First-principles data

Within r²SCAN, an Al-on-Si substitution adjacent to a Ga-on-Si substitution (Al_Si–Ga_Si) in alpha-quartz silica (lowest-energy structure taken separately for each charge) (remark: not checked against measurements) is found to have a relaxation volume at charge -1, Fermi level at the top of the valence band of 16.9 Å³ and a trace of the relaxation volume tensor for q = -1, E_F at the CBM of 2.0 Å³.
A Cd-on-Ga substitution adjacent to a F-on-N substitution (Cd_Ga–F_N) in gallium nitride (GaN) (lowest-energy structure taken separately for each charge) was studied in HSE (remark: not checked against measurements), where its relaxation volume at charge +1, Fermi level at the top of the valence band equals 12.4 Å³, its trace of the relaxation volume tensor for q = +1, E_F at the CBM equals 18.5 Å³, its dE_f/dε_∥ ((001) biaxial strain, tension positive, charge state +1, E_F = E_VBM) equals -258 meV/%, its rate of change of the formation energy with uniaxial-stress tensile strain along [100], q = +1, Fermi energy at the valence band edge, lowest value over orientations equals -99 meV/% and its max. dE_f/dε over orientations (uniaxial stress ∥ [100], tensile ε > 0, q = +1, E_F = E_VBM) equals -82 meV/%.
Within DD-r2SCAN, a N-on-O substitution adjacent to an Al vacancy (N_O–V_Al) in rhombohedral lanthanum aluminate (space group R-3c, no. 167) (lowest-energy structure taken separately for each charge) (remark: rough, as the host's stress is far from linear; the pair may not be bound; not checked against measurements) is found to have a relaxation volume at charge -3, Fermi level at the top of the valence band of 11.2 Å³ and a trace of the relaxation volume tensor for q = -3, E_F at the CBM of 15.2 Å³.
Ar trapped at a vacancy of Al in IrAl (space group Pm-3m) (Ar next to 8 Ir and 6 Al) was studied in r²SCAN (remark: the real crystal is probably full of vacancies, unlike this ideal one; rough, from a coarse k-mesh), where its V_rel equals 9.6 Å³.